First-principles data

| crystal | symmetry | theory | result |
|---|---|---|---|
| HfZrNi2Cu2In2 | P-4m2 | r²SCAN | electrons per atom (filled shells, Cu 3d) 9.7; band centre from the Fermi level (filled shells, Cu 3d) -3.48 eV; electrons per atom (filled shells, In 5s) 1.1; band centre from the Fermi level (filled shells, In 5s) -6.75 eV; electrons per atom (filled shells, In 5p) 2.7; band centre from the Fermi level (filled shells, In 5p) -3.18 eV |
| SmMn7O12 | Im-3 | r2SCAN+U | electrons per atom (filled shells, Sm 5d) 1.2; band centre from the Fermi level (filled shells, Sm 5d) -4.84 eV; electrons per atom (filled shells, Mn 3d) 4.9; band centre from the Fermi level (filled shells, Mn 3d) -4.78 eV; electrons per atom (filled shells, O 2p) 5.1; band centre from the Fermi level (filled shells, O 2p) -4.66 eV |
| Na2CaPuF8 | I-4m2 | r2SCAN+U | electrons per atom (filled shells, Pu 6d) 1.1; band centre from the valence band top (filled shells, Pu 6d) -3.69 eV; electrons per atom (filled shells, Pu 5f) 4.6; band centre from the valence band top (filled shells, Pu 5f) -1.09 eV; electrons per atom (filled shells, F 2p) 5.6; band centre from the valence band top (filled shells, F 2p) -2.62 eV |
| Lu2Si2O7 | P21/c | r²SCAN | electrons per atom (filled shells, O 2p) 5.1; band centre from the valence band top (filled shells, O 2p) -2.37 eV |